Simulation summary

Al₃N₅ZnZr (P2₁) | r2SCAN | density: 4.41 g/cc | energy relative to competing phases: 62 meV per atom | energy of cohesion: 5.55 eV atom⁻¹
LiPo₄Te₃ (Pbam), without spin polarization | r2SCAN+rVV10 | density: 7.62 g/cc | energy of cohesion: 2.55 eV atom⁻¹ | electronic density of states at the Fermi level N(E_F): 0.311 per eV per atom